First-principles data

r²SCAN+rVV10 gives C$_{14}$H$_{23}$NOSi (P-1) a CBM effective mass of 1.30 m_e. r²SCAN+rVV10 predicts that MgHgBr4 (R-3m) has a CBM effective mass of 0.80 m_e. r²SCAN+rVV10 predicts that Pb₂CuO₄H₄Cl₂ (P4mm, tetragonal) has a CBM effective mass of 16.00 m_e. DFT (r2SCAN) predicts that Pt$_2$ZrO$_6$ (P-31m) has a CBM effective mass of 1.00 m_e. DFT (r2SCAN) gives LiMg$_2$AtO$_6$ (R3) a CBM effective mass of 0.70 m_e. DFT (r2SCAN) gives Mg$_2$TeS$_4$ (Fdd2) a CBM effective mass of 0.44 m_e. DFT (r2SCAN) predicts that ScPuS3 (Pnma) has a CBM effective mass of 11.00 m_e. r²SCAN+U+rVV10 gives Tl2MnBr5 (Cm) a CBM effective mass of 1.60 m_e. r²SCAN+rVV10 gives CsTlRuO$_4$ (I-4) a CBM effective mass of 9.90 m_e. DFT (r2SCAN) predicts that LaCoN$_3$ (P-1) has a CBM effective mass of 1.10 m_e. DFT (r2SCAN) gives TlAgZrSeS$_2$ (P2$_1$/m) a CBM effective mass of 2.00 m_e. r²SCAN+rVV10 predicts that Cs6MgBr8 (Fm-3m) has a CBM effective mass of 0.49 m_e. r²SCAN+rVV10 predicts that Ba$_8$As$_3$PBr$_4$ (R-3m) has a CBM effective mass of 0.47 m_e. r²SCAN+rVV10 gives 2H-MoS2 (P63/mmc) a CBM effective mass of 0.73 m_e. Experimentally, MoS2 (P63/mmc) has an electron mass of 0.85 m_e (approximate, electron-doped surface layer, density of order 1e13 cm-2, ARPES). r²SCAN+rVV10 gives Rb2LaNdS4 (P2/m) a CBM effective mass of 0.65 m_e. DFT (r2SCAN) gives Ca2VN3 (Cmce) a CBM effective mass of 0.86 m_e. r²SCAN+rVV10 gives LaPmO$_2$Br$_2$ (P4mm) a CBM effective mass of 0.78 m_e. r²SCAN+U predicts that NiCo$_2$Ti$_3$(PO$_4$)$_6$ (R3) has a CBM effective mass of 24.00 m_e. DFT (r2SCAN) gives B$_2$SO$_6$ (Ibam) a CBM effective mass of 0.70 m_e. r²SCAN+rVV10 predicts that C$_{14}$H$_{16}$N$_2$O$_5$S (P-1) has a CBM effective mass of 21.00 m_e. r²SCAN+rVV10 gives Al$_2$Se$_3$ (Imm2) a CBM effective mass of 0.38 m_e. r²SCAN+rVV10 gives Cs$_2$NpCl$_4$F$_2$ (C2/m) a CBM effective mass of 20.00 m_e. r²SCAN+rVV10 predicts that CrPS4 (P-1) has a CBM effective mass of 2.70 m_e. r²SCAN+rVV10 gives LiUI$_4$ (C2/m) a CBM effective mass of 0.99 m_e.